Calculations on Ba3Sr3P3ICl2 in Cm with LDA (remark: doubtful: it includes the strain energy of another functional's geometry) yield an alloy formation enthalpy from the R3m parent compounds BaSrPCl and BaSrPI of 16.76 meV atom⁻¹.